Simulation summary

| Compound | Space group | Theory | Remark | Result |
|---|---|---|---|---|
| SnSi₅C₆ | No. 156 | PBE | - | elastic constant C13 55.33 GPa; elastic constant C33 480.4 GPa; elastic constant C44 128.0 GPa |
| Al₂PAs | No. 160 | PBE | - | elastic constant C13 37.32 GPa; elastic constant C33 149.4 GPa; elastic constant C44 38.25 GPa; Poisson's ratio (Hill average) 0.257; Vickers hardness (empirical estimate) 6.539 GPa; longitudinal speed of sound in a polycrystal 6.647 km/s |
| SrMgS2 | R-3m | PBE | - | elastic constant C13 36.16 GPa; elastic constant C33 109.2 GPa; elastic constant C44 37.05 GPa |
| Ba₂MnCrO₆ (barium manganese chromium oxide) | No. 123 | PBEsol | not the ground state | elastic constant C13 124.1 GPa; elastic constant C33 271.9 GPa; elastic constant C44 131.5 GPa; largest spin moment on one atom 2.580 μB |